| Crystal | Case | Method | Remark | Result |
|---|---|---|---|---|
| low-density a-InGaZnO₄ (ρ = 5.53 g/cm³) | Ga atom (bonded to 4 O; 3.71 Å from the defect) at an O vacancy holding one H (charge +1; as H on metal; the missing O was bonded to 1 Ga and 2 Zn; nearest metals Ga at 1.7 Å, Zn at 1.8 Å, Zn at 2.4 Å, Zn at 3.3 Å and Zn at 3.4 Å) | LAK on r2SCAN geometries | such values missed their lab check; a learned potential made the glass | quadrupole coupling C_Q of ⁷¹Ga 24.7 MHz |
| amorphous SiO₂ substrate (OH density 4.1/nm²) after the Ru(tmm)(CO)₃ precursor chemisorbs on O-H* without ligand loss to give O-Ru(CO)₃(tmm·H)* | reaction Ru(CO)3(tmm·H)* + H2 → RuH(CO)3* + tmm·H2, in-plane cell area 1.45 nm² | optB88-vdW//r2SCAN+rVV10 | not checked against measurements; one patch of a glass that a learned potential made; the slab has a lower form | activation barrier (from the adsorbed state) 1.26 eV; transition-state energy (relative to the separated reactants) 1.14 eV; reaction energy (from the separated reactants to the adsorbed products) 0.38 eV; reaction energy (from the separated reactants to the separated products) 0.95 eV; reaction energy (from the separated reactants to the separated products, with the surface annealed) 0.48 eV; desorption energy of the gaseous product 0.58 eV |